Calculations on Ca$_4$GeSe$_5$(130) (I4) (Ca$_4$GeSe$_5$-terminated, with Ca$_4$GeSe$_5$ beneath, from the bulk band edges) with r2SCAN+rVV10 yield an ionization energy of 4.72 eV.
Calculations on CoCa$_2$SbO$_6$(010) (P2$_1$/c) (terminated by 2 O, with Ca beneath, from the bulk band edges) with hybrid DFT (HSE06) yield an ionization energy of 7.51 eV.
With DFT (r2SCAN), we obtain for CoSr$_2$N$_2$(110) (I4/mmm) (CoSr2N2-terminated, with CoSr2N2 beneath, from the bulk band edges) an ionization energy of 3.61 eV.
Calculations on BiAgSrSe$_3$(10$\bar{1}$) (P2$_1$/m) (Sr-terminated, with Se beneath, from the bulk band edges) with hybrid DFT (HSE06) yield an ionization energy of 3.89 eV.
Calculations on C$_{10}$H$_{18}$Cu$_2$N$_4$O$_{10}$(01$\bar{1}$) (P$\bar{1}$) (terminated by H (out of H$_2$O$_2$), with O (out of NHO), H, a half layer of H, H, N, NH (out of NHO), Cu, HO$_2$ (out of H$_2$O$_2$) and H beneath, from the bulk band edges) with r2SCAN+rVV10 yield an ionization energy of 5.09 eV.
With hybrid DFT (HSE06), we obtain for the (11-1) surface of AgGaTeSe (Cc) (ending in Ag over Se, from the bulk band edges) an ionization energy of 5.40 eV.
Calculations on Cd$_2$Mg$_2$TeSe$_3$(001) (C2) (terminated by a half layer of Se, with Cd beneath, from the bulk band edges) with r2SCAN+rVV10 yield an ionization energy of 6.67 eV.
Calculations on the (100) facet of forsterite (Mg$_2$SiO$_4$) (Mg-terminated, with 2 O beneath, from the bulk band edges) with hybrid DFT (HSE06) yield an ionization energy of 6.67 eV.
Calculations on MoMnSr$_2$O$_6$(001) (P2$_1$/c) (O-terminated, with 2 Sr beneath, from the bulk band edges) with r2SCAN+U yield an ionization energy of 3.08 eV.
With r2SCAN+rVV10, we obtain for Mn$_3$Cs$_2$Te$_4$(001) (Ibam) (terminated by a half layer of Cs, with 2 Te beneath, from the bulk band edges) an ionization energy of 2.50 eV.
With hybrid DFT (HSE06), we obtain for C$_{12}$H$_{36}$AgBiI$_{12}$N$_4$(001) (P$\bar{1}$) (I-terminated, with I and H beneath, from the bulk band edges) an ionization energy of 6.16 eV.
Calculations on Y$_4$Si$_2$O$_7$S$_3$(101) (I4$_1$/amd) (terminated by a half layer of S, with Si beneath, from the bulk band edges) with hybrid DFT (HSE06) yield an ionization energy of 6.13 eV.
With r2SCAN+U, we obtain for SrFe$_3$P$_4$O$_{14}$(100) (P2$_1$/c) (terminated by a half layer of FeO$_2$, with O beneath, from the bulk band edges) an ionization energy of 6.45 eV.
Calculations on LaI$_3$(021) (Cmcm) (I-terminated, with La beneath, from the bulk band edges) with hybrid DFT (HSE06) yield an ionization energy of 6.65 eV.
With DFT (r2SCAN), we obtain for the (102) surface of Cu2BeSiSe4 (I-42m) (ending in Cu2BeSiSe4 over Cu2BeSiSe4, from the bulk band edges) an ionization energy of 5.12 eV.
Calculations on the (110) facet of zuktamrurite (FeP$_2$) (P-terminated, with P and 2 Fe beneath, from the bulk band edges) with hybrid DFT (HSE06) yield an ionization energy of 6.40 eV.